Simulation summary

## GeBiSbTe₄ (space group R-3m)
LDA results
computed E_g (direct): 0.252 eV
experiment: band gap 0.2 eV (trigonal)

## GaAl₂P₃ (space group C222), -3% biaxial strain in the (010) plane, other dimensions held
LDA results
computed electronic band gap: 1.24 eV

## Na₄PtPdC₄ (space group P-3m1)
HSE06@PBE results
computed electronic band gap: 1.30 eV

## Ga₂AlP₃ (space group P3m1)
PET-OMat-S (machine-learned potential) results
G_H: 48.86 GPa
modulus of elasticity (Hill average): 121.1 GPa
elastic constant C11: 150.7 GPa
elastic constant C12: 45.55 GPa
elastic constant C13: 35.72 GPa
elastic constant C33: 160.8 GPa